DFT results

IGZO (P2/m), Sn_{Ga}-V_{O} associate, an ordered alloy / hybrid DFT (HSE06) / transition level (+1/+3) above E_v 1.10 eV / transition level (+1/+3) below E_c 1.88 eV